r2SCAN gives CaAg7F12 in Immm a nearest neighbours (Ag–F) of 2.08 Å and a nearest neighbours (Ca–F) of 2.26 Å. r2SCAN predicts that FeRu6Ga5 in Cmmm, no. 65 has an electrons per atom (filled shells, Fe 3d) of 6.4, a band centre from the Fermi level (filled shells, Fe 3d) of -3.46 eV, an electrons per atom (filled shells, Ru 4d) of 7.5, a band centre from the Fermi level (filled shells, Ru 4d) of -2.21 eV, an electrons per atom (filled shells, Ga 4s) of 1.0 and a band centre from the Fermi level (filled shells, Ga 4s) of -7.48 eV. HSE06 predicts that SrCa2Si3O9 in P-1, no. 2 has a computed band gap of 6.5 eV. r2SCAN predicts that W2Mo5 in R-3m (remark: metallic, and in good metals electrons carry most of the heat) has an electronic thermal conductivity by Wiedemann Franz at 300 K of 120 W/(m K), a bulk over shear modulus of 2.08, a longitudinal sound speed of 6.06 km/s, a transverse sound speed of 3.28 km/s, a mean sound speed of 3.66 km/s, a Debye temperature of 435 K and a minimum lattice thermal conductivity of 1.1 W/(m K). r2SCAN gives LaY4Rh5 in P4/mmm, no. 123 a states at the Fermi level of 0.45 per eV per atom. r2SCAN predicts that La4Zn3Al in R-3m has a mean Bader charge (La) of 1.10 e, a mean Bader charge (Zn) of -1.06 e and a mean Bader charge (Al) of -1.23 e. r2SCAN predicts that Sc8As4S3 in C2/m, no. 12 has a permittivity at 633 nm (ε1) of 4.3 and a permittivity at 633 nm (ε2) of 4.8. r2SCAN gives Zr4Co3Ir in Pmmm, no. 47 a bulk modulus of 151 GPa. r2SCAN gives Ir2PtZn6 in P6/mmm a unscreened plasma energy of free electrons of 5.65 eV, a least unscreened plasma energy over polarisations of 5.21 eV, a lowest plasmon of 14.84 eV, a plasmonic quality −ε1/ε2 at 633 nm of 0.54, a sunlight absorbed by an opaque piece of 39 % and a daylight through a 10 nm film of 39 %. r2SCAN predicts that KCu3O(SO4)2Cl in Pnma, no. 62 has an electron mass (along b) of 6.8 m_e and an electron mass (along c) of 6.8 m_e. r2SCAN predicts that TbTiGe in I4/mmm, no. 139 (remark: 4f levels left out) has a computed band gap of 0.0 eV. r2SCAN gives NaBiRhO4 in Imma, no. 74 a volume of 14 Å³ per atom.